| crystal | symmetry | system | theory | remark | result |
|---|---|---|---|---|---|
| Ta(110) whose terrace holds 3.3 Br atoms per nm² | - | etch step *TaBr2 + *Br → TaBr3(g) (the Ta is an adatom, and takes Br from the terrace), 1.23 nm² slab cell | RPBE//r2SCAN+rVV10 | not checked against measurements; other bonds change too; the open-shell product is less sure | highest overall barrier between any state and a later state, with the desorption step counted 3.84 eV |
| gaseous AlH(NMe2) | - | name: (dimethylamido)hydridoaluminium | binary-encounter-Bethe (BEB) theory on G0W0 levels//ωB97X-D3(BJ) | not checked against measurements | total electron-impact ionization cross section at 8 eV 0.0223 Å²; total electron-impact ionization cross section at 10 eV 0.614 Å²; total electron-impact ionization cross section at 12 eV 1.33 Å²; total electron-impact ionization cross section at 15 eV 2.78 Å²; total electron-impact ionization cross section at 20 eV 5.66 Å²; total electron-impact ionization cross section at 30 eV 9.47 Å² |
| C-type yttrium(III) oxide | - | Hf at the Y position (Hf_Y), on Y bonded to 6 O at 2.28 Å on average, magnetization 1 μB per cell at charge 0 and 0 μB per cell at charge -1, not the lowest-energy form at charge 0 | r²SCAN | the host also self-traps holes; such energies were too low in their lab check | E_em^vert (h⁺ capture, initial q = -1) 3.47 eV |
| HfZrO4 (hafnium zirconate) | Pc | Co at the Hf position (Co_Hf), polar orthorhombic phase, Hf and Zr in alternate (001) planes, charge -1, spin 2, about C1 symmetry, nucleus: Hf with 7 O at 2.02 to 2.31 Å, 3.7 Å from the atom with the most spin | HSE06 | - | integrated spin magnetization in the atom's Voronoi volume 0.004 electrons; N_p↑ − N_p↓ in the atom's PAW sphere 0.001 electrons; N_d↑ − N_d↓ in the atom's PAW sphere 0.002 electrons |
| antiferrodistortive strontium titanium oxide | - | Co at the Ti position (Co_Ti), charge -1, spin 2, about C1 symmetry, nucleus: O with 1 Co at 1.85 Å, 1 Ti at 2.05 Å and 3 Sr at 2.64 to 2.78 Å, 1.85 Å from the atom with the most spin | DD-PBE0 on HSE06 geometries | the ground state is unsure; some of the distortion may be the host's own | isotropic hyperfine interaction with the oxygen-17 nucleus -18.2 MHz; ¹⁷O anisotropic HFCC A_aniso (A∥ = A_iso + 2A_aniso) -1.48 MHz; ¹⁷O quadrupole coupling constant -1.99 MHz; integrated spin magnetization in the atom's Voronoi volume 0.290 electrons |
| splitting of surface-bound HI into surface-bound H and I on (112)-oriented, Si-terminated tetragonal MoSi2 predosed with oxygen to a surface density of 14.5 atoms/nm² | - | slab cell with a surface area of 1.24 nm² | harmonic transition-state theory on rev-vdW-DF2 | this method missed its lab check on clean surfaces' barriers; the surface itself rearranges; the layer rearranges into a lower form than its reference; the layer has a lower arrangement that the search missed; may include a further rebuilding of the surface | log₁₀(k_−1/s⁻¹), reverse step, per site with θ = 1 for each reacting adsorbate, T = 300 °C -8.1 |
| Cl replacing O in amorphous Al2O3 between ruthenium (0001) electrodes | - | within the amorphous Al2O3 layer, d = 8.4 Å from the electrode's outermost plane, interface 1, 3 Al neighbours, 10.5×10¹³ cm^-2 | HSE06 | one site in one model; includes another atom's leaving its site; includes a wider rearrangement of the stack; a lone defect's would differ; run without spin; not checked against measurements | formation energy with the electron reservoir at the electrode Fermi level and Cl2 and O2 molecules as the atomic reservoirs 1.00 eV |
| the aqueous cleavage of the Si-N bond of Si(NHSiH3)(OH)2-NHSiH3 (a cluster model of silicon nitride) by H2PO4⁻ | - | 3 further explicit waters, etchant at 1 mol/L, associative path | r2SCAN-D4/SMD//B3LYP-D4 | this method missed its lab check; the change with temperature is unreliable; ωB97M-V's Si-N barriers are far below those from measured etch rates | log₁₀(k_TST/s⁻¹) per bond (80 °C, [etchant] = 1 M) 3.6; log₁₀(k_TST/s⁻¹) per bond (160 °C, [etchant] = 1 M) 3.3 |
| amorphous ternary oxide containing indium and zinc in a mole ratio of 1 to 3 | - | O atom (neighbours Zn at 1.91 Å (which has 4 O), Zn at 1.98 Å (4 O), Zn at 2.01 Å (4 O), Zn at 2.20 Å (4 O); 2.67 Å from the defect) at interstitial H (charge -1; as H on metal; nearest metals Zn at 1.6 Å, Zn at 2.4 Å, Zn at 2.4 Å, Zn at 2.7 Å and Zn at 3.2 Å) | r²SCAN | not checked against measurements; a learned potential made the glass; usually not the lowest form at this charge; includes a lasting rearrangement of the glass; without the cell's charged background, about 0.2 eV higher per unit of positive charge; with the core hole its sign may differ | initial-state O 1s core-level shift (CLS) from the mean O binding energy in the defect-free film -0.19 eV; change in the atom's initial-state O 1s binding energy on introducing the defect -0.42 eV |
| gaseous YbC10H12N in the saturated vapor over solid Yb2(C5H5)4(NH2)2 | - | molecular crystal, space group I222 | r2SCAN-D4//rev-vdW-DF2 | the same calculation in rev-vdW-DF2 missed its lab check on differences between like compounds; melting and decomposition are ignored; this method overstates metal-organics' vapor pressures, on average over tenfold | mole fraction at the temperature giving a vapor pressure of 1 Torr 8.6e-08 |
| ring-opening reaction of cyclo[CCCCHCHCH]* to adsorbed CCHCHCHCC over Rh(100) | - | - | harmonic transition-state theory on rev-vdW-DF2 | this method missed its lab check on barriers | log₁₀ of the forward rate constant k_f (s⁻¹) at 200 °C 6.2; log₁₀ of the forward rate constant k_f (s⁻¹) at 300 °C 7.4; log₁₀ of the forward rate constant k_f (s⁻¹) at 400 °C 8.3; log10 of the reverse rate constant in s⁻¹ at 300 °C -6.1 |
| (001)-oriented ferroelectric PbZr0.5Ti0.5O3 film (P4mm) sandwiched between short-circuited TiC(001) electrodes | - | 16 cation planes thick, ending in (Zr,Ti)O2 below and PbO above, ordered alloy, rock-salt TiC strained to fit the film, abrupt single-domain model, polarized away from the top interface, at the interface that the polarization points away from | r2SCAN+rVV10 | not checked against measurements; the electrode is strained by up to 7.7% | areal number density of film O to electrode Ti contacts 6.3 per nm²; minimum distance between O in the film and Ti in the electrode 1.82 Å; mean contact distance between the film's oxygen and the electrode's titanium atoms 1.83 Å; areal number density of film Pb to electrode Ti contacts 25.2 per nm²; minimum distance between Pb in the film and Ti in the electrode 3.20 Å; mean contact distance between the film's lead and the electrode's titanium atoms 3.49 Å |